Task: estimate the PBE+D3(BJ) result for substitutional As on the S site in MoSSe (R3m) (1 in every 12, with -3% equibiaxial strain parallel to (0001) in the ordered crystal's frame).
Answer: energy of substitution 2.11 eV

Q: What does PBE give for substitutional N on the C site (next to 3 Mo and 1 Si) in MoSiC2 (P63mc) (1 out of 16)?
A: The energy of substitution is -1.49 eV.

Q: What does PBE+D3(BJ) give for substitutional P on the Se site in ordered WS1.75Se0.25 (P3m1) (1 out of 4)?
A: The energy of substitution is 1.22 eV.

Q: What does PBEsol give for substitutional Zn on the In site (site 2 of 3) in In3Al2P4As (Cm) (1 out of 9)?
A: The energy of substitution is 0.59 eV.

Q: What does PET-MAD-S 1.6 (machine-learned potential) give for Ta substituting for Mo in WMoSe2Te2 (P-6m2) (1 in 4) (remark: doubtful: it includes the strain energy of another functional's geometry)?
A: The energy of substitution is -0.32 eV.

Q: What does r2SCAN give for substitutional Bi on the Mg site (site 2 of 3) in Mg5ZnO6 (Cmmm) (1 out of 10) (remark: doubtful: it includes the strain energy of another functional's geometry)?
A: The energy of substitution is 8.95 eV.

Task: estimate the PBEsol result for substitutional Sn on the Ti site in HfTiCO (R3m) (1 out of 7).
Answer: energy of substitution 4.56 eV

Q: What does PBEsol give for substitutional I on the Te site (site 1 of 3) in a sheet of ordered Sb2S1.5Te1.5 (1 out of 6)?
A: The energy of substitution is 0.26 eV.

Task: estimate the MACE-MPA-0 (machine-learned potential) result for substitutional B on the Al site (next to 1 Ag and 11 Al) in AgAl5 (P2/m) (1 out of 30).
Answer: energy of substitution 1.59 eV

Q: What does PBEsol give for substitutional Al on the Sb site in Pt2Bi3Sb (R-3) (1 out of 4)?
A: The energy of substitution is 0.61 eV.

Task: estimate the r²SCAN+D3(BJ) result for Sb substituting for S in Ga2CS (R3m) (1 in 7) (remark: doubtful: it includes the strain energy of another functional's geometry).
Answer: energy of substitution 3.24 eV

Q: What does vdW-DF-C09 give for substitutional Bi on the Sn site in SnPtSe4 (P-3m1) (1 out of 4) (remark: doubtful: it includes the strain energy of another functional's geometry)?
A: The energy of substitution is 0.70 eV.

Q: What does LDA give for substitutional Al on the Pb site in In4Sn3Pb (I-42m) (1 out of 4) (remark: doubtful: it includes the strain energy of another functional's geometry)?
A: The energy of substitution is 0.36 eV.

Task: estimate the LDA result for substitutional Mn on the Cd site in rocksalt CdS (1 out of 16) (remark: doubtful).
Answer: energy of substitution 0.63 eV

Task: estimate the PBEsol result for Sb substituting for Sn (site 1 of 4) in Sn2Si5 (R3m) (1 in 12).
Answer: energy of substitution 0.52 eV

Task: estimate the PET-OMAD-S (machine-learned potential) result for substitutional Se on the N site (site 1 of 6) in Hf2TiNb3N6 (P3m1) (1 out of 24).
Answer: energy of substitution 5.23 eV